Simulation summary

Q: What does DFT (LDA) give for ordered Sr1.5Ca1.5Zn (Pmmm, #47) (superlattice with a 1 + 1 repeat) (remark: doubtful: it includes the strain energy of another functional's geometry)?
A: The ΔHf is 0.05 eV per atom.

Task: estimate the DFT-r2SCAN result for FeCo2Ni2 (P4/m) (1 + 1 superlattice) (remark: doubtful: it includes the strain energy of another functional's geometry).
Answer: ΔHf -0.04 eV per atom

Task: estimate the DFT-HSE06 result for NbCoSi (F-43m, #216).
Answer: ΔHf -0.56 eV per atom

Task: estimate the SCAN result for TaWS4 (R3m, #160) (superlattice with a 1 + 1 repeat) (remark: doubtful: it includes the strain energy of another functional's geometry).
Answer: ΔHf -0.98 eV per atom